Simulation summary

InCr5Se8 [C2/m, no. 12] was studied in DFT (r2SCAN), where its magnetic moment equals 1.07 μB/atom.

Within DFT (r2SCAN), AuSc3N2 [P63/mmc, no. 194] is found to have a states at the Fermi level per eV per atom of its element (Au 5d) of 0.064, a states at the Fermi level per eV per atom of its element (Sc 3d) of 0.57 and a states at the Fermi level per eV per atom of its element (N 2p) of 0.052.

The 155Gd Mössbauer effect in Pb2Gd2O7 pyrochlore was studied in DFT (r2SCAN), where its isomer shift against a source in SmPd3 (Gd) equals 0.59 mm/s, its quadrupole coupling (Gd) equals -6.07 mm/s, its field gradient Vzz (Gd) equals -13.8 ×10²¹ V/m² and its field gradient's asymmetry (Gd) equals 0.00.

YNiGa2Al2 [Cmcm] was studied in DFT (r2SCAN), where its elastic constant (C44) equals 49.1 GPa, its elastic constant (C55) equals 80.9 GPa and its elastic constant (C66) equals 63.4 GPa.

Within DFT (r2SCAN), HfFe6Ga6 [Immm, no. 71] is found to have a magnetisation of 0.90 T and a spin polarisation at Fermi level of 42 %.

Zr2Fe3Ir [R-3m, no. 166] was studied in DFT (r2SCAN), where its unscreened plasma energy of free electrons equals 3.54 eV, its plasmonic quality −ε1/ε2 at 633 nm equals 0.11, its sunlight absorbed by an opaque piece equals 41 %, its daylight through a 10 nm film equals 19 % and its mean interband ε2 from 800 to 2500 nm equals 38.

Within r2SCAN+rVV10, Rb2GeS3 [C2/m, no. 12] is found to have an elastic constant (C44) of 3.7 GPa, an elastic constant (C55) of 12.3 GPa, an elastic constant (C66) of 3.1 GPa, an elastic constant (C15) of 6.1 GPa, an elastic constant (C25) of -0.2 GPa and an elastic constant (C35) of -1.1 GPa.

AgPbBr4 [P21/c, no. 14] was studied in r2SCAN+rVV10, where its states at the Fermi level per eV per atom of its element (Ag 4d) equals 0.92, its states at the Fermi level per eV per atom of its element (Pb 6s) equals 0.24, its states at the Fermi level per eV per atom of its element (Pb 6p) equals 0.067 and its states at the Fermi level per eV per atom of its element (Br 4p) equals 0.76.

Sr2NiIr3Sb4 [P-4m2, no. 115] was studied in DFT (r2SCAN), where its formation energy equals -0.57 eV/atom.

Sr2(CN2)ICl [Cm, no. 8] was studied in r2SCAN shifted to the HSE06 gap, where its refractive index at 589 nm (along b) equals 1.76, its refractive index at 589 nm (at 23° from c) equals 1.77 and its refractive index at 589 nm (at 17° from a) equals 2.00.

Within r2SCAN+rVV10, TlSe-type InGaSe2 [I4/mcm] is found to have a bulk over shear modulus of 1.46, a longitudinal sound speed of 3.55 km/s, a transverse sound speed of 2.12 km/s, a mean sound speed of 2.35 km/s, a Debye temperature of 239 K and a minimum lattice thermal conductivity of 0.51 W/(m K).

The 193Ir Mössbauer spectrum of La8Ir3PdAu4 [R-3m] was studied in DFT (r2SCAN), where its isomer shift against Ir metal (Ir) equals 3.63 mm/s.